Calculated properties

dried amorphous SiO2, with strained, exposed Si and 1.4 free OH per nm², O atom (bonded to C, and to Si of the surface) of intact adsorbed EtCOOH, coverage 0.69 per nm² by r²SCAN+rVV10 (remark: one small patch, and a learned potential made the glass; the surface is metastable, as it has a lower form; at best metastable, as a reacted form is lower) => bond length O-C 1.28 Å, bond length O-Si (to the surface) 1.76 Å, height above the adsorbate-free surface's top heavy atom 0.0 Å
gas-phase abstraction Ir(MeCp)(cod) + OH → Ir(cyclo[CH2CH2CHCHCH2CHCHCH])(MeCp) + H2O, cod: 1,5-cyclooctadiene by transition-state theory with Eckart tunneling on r²SCAN-D4//ωB97X-D3(BJ) (remark: not checked against measurements; overstated, as the saddle lies below the reactants) => log10 of the rate constant in cm³ molecule⁻¹ s⁻¹ (100 °C, high-pressure limit) -9.3, log10 of the rate constant in cm³ molecule⁻¹ s⁻¹ (200 °C, high-pressure limit) -9.3, log10 of the rate constant in cm³ molecule⁻¹ s⁻¹ (300 °C, high-pressure limit) -9.7, log10 of the rate constant in cm³ molecule⁻¹ s⁻¹ (400 °C, high-pressure limit) -10.1
overall reaction Ni(PF3)4 (g) + SiH2I2 (g) → NiSi (s) + 4PF3 (g) + 2HI (g) by ωB97M(2) with measured sublimation enthalpies and rev-vdW-DF2's formation energy of the solid (remark: the same calculation in ωB97M-V missed its lab check) => reaction enthalpy at 298 K 3.84 eV
zinc-blende aluminum monophosphide, O interstitial (O_i), charge state 0, 1×10²⁰ defects per cm³ by r²SCAN + T-matrix and Boltzmann transport (remark: this method missed its lab check; may not be converged in the phonon mesh; rough, as an atom is too loosely held to be harmonic; its structure depends on the supercell's size) => lattice thermal conductivity at 300 K (free paths limited by boundaries to 20 nm) 12.1 W/(m K), lattice thermal conductivity at 300 K (free paths limited by boundaries to 100 nm) 26.0 W/(m K), lattice thermal conductivity at 300 K (free paths limited by boundaries to 1000 nm) 44.8 W/(m K)